Simulation summary

Ti2CrNi (space group P4/mmm) by r²SCAN -> Ti 3d orbital occupancy per atom 2.9, centroid of the occupied Ti 3d PDOS (EF = 0) -1.95 eV, Cr 3d orbital occupancy per atom 5.3, centroid of the occupied Cr 3d PDOS (EF = 0) -1.67 eV, Ni 3d orbital occupancy per atom 8.8, centroid of the occupied Ni 3d PDOS (EF = 0) -2.54 eV
Co2HfIn (space group Fm-3m, #225) by r²SCAN -> In 5p orbital occupancy per atom 2.7, centroid of the occupied In 5p PDOS (EF = 0) -3.40 eV
Ag3Ga (space group Pmmn, #59) by r²SCAN -> Ag 4d orbital occupancy per atom 9.8, centroid of the occupied Ag 4d PDOS (EF = 0) -5.06 eV, Ga 4s orbital occupancy per atom 1.5, centroid of the occupied Ga 4s PDOS (EF = 0) -6.37 eV, Ga 4p orbital occupancy per atom 2.6, centroid of the occupied Ga 4p PDOS (EF = 0) -3.25 eV
AuSb2H4F16 (space group P-1, #2) by r²SCAN+rVV10 -> H 1s orbital occupancy per atom 0.3, occupied H 1s band center relative to the valence band maximum -7.75 eV, F 2p orbital occupancy per atom 5.6, occupied F 2p band center relative to the valence band maximum -3.45 eV
Cu4O(AsO4)2 (space group Pnma, #62) by r²SCAN+U -> Cu 3d orbital occupancy per atom 9.2, occupied Cu 3d band center relative to the valence band maximum -3.24 eV, As 4s orbital occupancy per atom 0.5, occupied As 4s band center relative to the valence band maximum -9.26 eV, As 4p orbital occupancy per atom 1.2, occupied As 4p band center relative to the valence band maximum -5.30 eV
Ba8RhAgAu2 (space group P2/m, #10) by r²SCAN -> Au 5d orbital occupancy per atom 9.8, centroid of the occupied Au 5d PDOS (EF = 0) -4.87 eV
MoMnRhGe (space group F-43m, #216) by r²SCAN -> Ge 4s orbital occupancy per atom 1.3, centroid of the occupied Ge 4s PDOS (EF = 0) -9.89 eV, Ge 4p orbital occupancy per atom 2.9, centroid of the occupied Ge 4p PDOS (EF = 0) -4.44 eV
BaSr2CdBr8 (space group P2/m, #10) by r²SCAN+rVV10 -> Ba 5p orbital occupancy per atom 6.0, occupied Ba 5p band center relative to the valence band maximum -11.15 eV, Cd 4d orbital occupancy per atom 10, occupied Cd 4d band center relative to the valence band maximum -6.93 eV, Br 4p orbital occupancy per atom 5.8, occupied Br 4p band center relative to the valence band maximum -1.10 eV
Cs2La2PaS6 (space group C2/m) by r²SCAN+rVV10 -> Pa 5f orbital occupancy per atom 1.8, occupied Pa 5f band center relative to the valence band maximum -1.28 eV, S 3p orbital occupancy per atom 4.7, occupied S 3p band center relative to the valence band maximum -3.32 eV
CaPt2AlSn (space group P4/nmm, #129) by r²SCAN -> Sn 5p orbital occupancy per atom 3.0, centroid of the occupied Sn 5p PDOS (EF = 0) -3.61 eV
SmPdZn (space group P-62m, #189) by r²SCAN -> Sm 5d orbital occupancy per atom 2.4, centroid of the occupied Sm 5d PDOS (EF = 0) -2.32 eV, Pd 4d orbital occupancy per atom 9.4, centroid of the occupied Pd 4d PDOS (EF = 0) -3.50 eV, Zn 3d orbital occupancy per atom 10, centroid of the occupied Zn 3d PDOS (EF = 0) -7.26 eV
NiPd14Te (space group Amm2, #38) by r²SCAN -> Ni 3d orbital occupancy per atom 8.7, centroid of the occupied Ni 3d PDOS (EF = 0) -1.91 eV, Pd 4d orbital occupancy per atom 9.3, centroid of the occupied Pd 4d PDOS (EF = 0) -2.56 eV, Te 5s orbital occupancy per atom 1.7, centroid of the occupied Te 5s PDOS (EF = 0) -12.80 eV
Pd4AlGe (space group Pmc2_1, #26) by r²SCAN -> Ge 4p orbital occupancy per atom 2.7, centroid of the occupied Ge 4p PDOS (EF = 0) -4.28 eV
Sc5Pd2 (space group Cccm, #66) by r²SCAN -> Sc 3d orbital occupancy per atom 1.8, centroid of the occupied Sc 3d PDOS (EF = 0) -1.39 eV, Pd 4d orbital occupancy per atom 9.2, centroid of the occupied Pd 4d PDOS (EF = 0) -3.73 eV
U2NpO6 (space group P-3m1, #164) by r²SCAN+U -> U 6d orbital occupancy per atom 1.4, occupied U 6d band center relative to the valence band maximum -5.31 eV, U 5f orbital occupancy per atom 2.7, occupied U 5f band center relative to the valence band maximum -1.39 eV, Np 6d orbital occupancy per atom 1.3, occupied Np 6d band center relative to the valence band maximum -5.18 eV
C16H14S4 (space group P2_1/c, #14) by r²SCAN+rVV10 -> C 2p orbital occupancy per atom 3.1, H 1s orbital occupancy per atom 0.7, occupied H 1s band center relative to the valence band maximum -5.85 eV, S 3p orbital occupancy per atom 4.2, occupied S 3p band center relative to the valence band maximum -2.43 eV
Ni4GaGe (space group Pmc21) by r²SCAN -> Ge 4s orbital occupancy per atom 1.4, centroid of the occupied Ge 4s PDOS (EF = 0) -9.92 eV, Ge 4p orbital occupancy per atom 3.1, centroid of the occupied Ge 4p PDOS (EF = 0) -4.73 eV
YZnAsO (space group R-3m, #166) by r²SCAN -> Y 4d orbital occupancy per atom 1.4, occupied Y 4d band center relative to the valence band maximum -4.74 eV, Zn 3d orbital occupancy per atom 10, occupied Zn 3d band center relative to the valence band maximum -7.69 eV, As 4s orbital occupancy per atom 1.7, occupied As 4s band center relative to the valence band maximum -11.44 eV
FrPdTe (space group C2/m, #12) by r²SCAN+rVV10 -> Pd 4d orbital occupancy per atom 9.4, centroid of the occupied Pd 4d PDOS (EF = 0) -2.52 eV, Te 5s orbital occupancy per atom 1.8, centroid of the occupied Te 5s PDOS (EF = 0) -11.41 eV, Te 5p orbital occupancy per atom 4.7, centroid of the occupied Te 5p PDOS (EF = 0) -2.65 eV
NpPS (space group Cm, #8) by r²SCAN -> Np 6d orbital occupancy per atom 2.2, Np 5f orbital occupancy per atom 4.2, centroid of the occupied Np 5f PDOS (EF = 0) -0.68 eV, P 3p orbital occupancy per atom 3.3, centroid of the occupied P 3p PDOS (EF = 0) -3.60 eV, S 3p orbital occupancy per atom 4.4
Zr2Ru5B2Sb (space group P4/mbm, #127) by r²SCAN -> Sb 5s orbital occupancy per atom 1.4, centroid of the occupied Sb 5s PDOS (EF = 0) -11.04 eV, Sb 5p orbital occupancy per atom 3.2, centroid of the occupied Sb 5p PDOS (EF = 0) -4.83 eV
Cs2V3MoF12 (space group R-3m, #166) by r²SCAN+U -> Cs 5p orbital occupancy per atom 6.0, centroid of the occupied Cs 5p PDOS (EF = 0) -9.65 eV, V 3d orbital occupancy per atom 3.2, centroid of the occupied V 3d PDOS (EF = 0) -1.88 eV, Mo 4d orbital occupancy per atom 3.8, centroid of the occupied Mo 4d PDOS (EF = 0) -4.89 eV
TbP5O14 (space group P2_1/c, #14) by r²SCAN -> Tb 5d orbital occupancy per atom 1.1, occupied Tb 5d band center relative to the valence band maximum -3.76 eV, P 3p orbital occupancy per atom 1.1, occupied P 3p band center relative to the valence band maximum -5.96 eV, O 2p orbital occupancy per atom 4.9, occupied O 2p band center relative to the valence band maximum -3.07 eV
AlCrWO6 (space group P-31c, #163) by r²SCAN+U -> Al 3p orbital occupancy per atom 0.6, occupied Al 3p band center relative to the valence band maximum -4.68 eV, Cr 3d orbital occupancy per atom 4.0, occupied Cr 3d band center relative to the valence band maximum -2.11 eV, W 5d orbital occupancy per atom 2.9, occupied W 5d band center relative to the valence band maximum -4.97 eV
Rb2GdYO4 (space group P-3m1, #164) by r²SCAN -> Y 4d orbital occupancy per atom 1.2, occupied Y 4d band center relative to the valence band maximum -1.72 eV, O 2p orbital occupancy per atom 5.1, occupied O 2p band center relative to the valence band maximum -1.23 eV
LaIn(PO4)2 (space group P-3, #147) by r²SCAN -> In 5p orbital occupancy per atom 0.7, occupied In 5p band center relative to the valence band maximum -4.77 eV, P 3p orbital occupancy per atom 1.0, occupied P 3p band center relative to the valence band maximum -4.69 eV, O 2p orbital occupancy per atom 4.9, occupied O 2p band center relative to the valence band maximum -2.42 eV
Sr2SnBi2 (space group P4/mbm, #127) by r²SCAN+rVV10 -> Sn 5s orbital occupancy per atom 1.8, centroid of the occupied Sn 5s PDOS (EF = 0) -6.82 eV, Sn 5p orbital occupancy per atom 2.9, centroid of the occupied Sn 5p PDOS (EF = 0) -2.17 eV, Bi 6s orbital occupancy per atom 1.8, centroid of the occupied Bi 6s PDOS (EF = 0) -11.22 eV
perovskite-type CdVO3 by r²SCAN+U -> Cd 4d orbital occupancy per atom 9.9, occupied Cd 4d band center relative to the valence band maximum -7.55 eV, V 3d orbital occupancy per atom 2.9, occupied V 3d band center relative to the valence band maximum -3.50 eV, O 2p orbital occupancy per atom 5.0, occupied O 2p band center relative to the valence band maximum -3.54 eV
C16H10N4O5 (space group C2/c, #15) by r²SCAN+rVV10 -> N 2p orbital occupancy per atom 3.3, occupied N 2p band center relative to the valence band maximum -5.18 eV
Au6ZnAl (space group P-6m2, #187) by r²SCAN -> Au 5d orbital occupancy per atom 9.7, centroid of the occupied Au 5d PDOS (EF = 0) -4.90 eV, Zn 3d orbital occupancy per atom 10, centroid of the occupied Zn 3d PDOS (EF = 0) -7.90 eV, Al 3p orbital occupancy per atom 2.6, centroid of the occupied Al 3p PDOS (EF = 0) -4.45 eV
Pt2ZnGa (space group P4/mmm) by r²SCAN -> Ga 4p orbital occupancy per atom 2.5, centroid of the occupied Ga 4p PDOS (EF = 0) -5.17 eV
TiFeIrAl (space group F-43m, #216) by r²SCAN -> Ti 3d orbital occupancy per atom 2.9, occupied Ti 3d band center relative to the valence band maximum -2.77 eV, Fe 3d orbital occupancy per atom 7.0, occupied Fe 3d band center relative to the valence band maximum -1.52 eV, Ir 5d orbital occupancy per atom 8.0, occupied Ir 5d band center relative to the valence band maximum -3.79 eV